DFT results

r2SCAN on r2SCAN+rVV10 geometries run on amorphous La2Si2O7, one Ar atom, at one cell's bottleneck, in a ring of 2 La, 4 Si and 6 O atoms, centred 1.58 Å from the nearest atom of the undisturbed glass, closest contact Ar to Si 2.64 Å (remark: not checked against measurements; a learned potential made the glass; bonds of the glass change; one of the path's saddles is unconfirmed, so the barrier may be too low) finished: permeation activation energy EP (maximum along the most favorable pathway through the glass, measured from the free gas) = 3.43 eV, ETS − E_min for diffusion (TS: highest point of the easiest path through the glass, min: lowest-energy site) = 3.00 eV
r2SCAN run on InN (P63mc) with O on 6.25% of the N sites (2.0×10²¹ cm⁻³), periodic array of neutral dopants, at the undoped r2SCAN lattice, no spin-orbit coupling (remark: not checked against measurements) finished: EF − EC (rigid-band approximation, undoped host at the same electron concentration) = 2.065 eV, rigid-band density of states at the Fermi level of the undoped host at the same electron concentration = 3e+21 per eV per cm³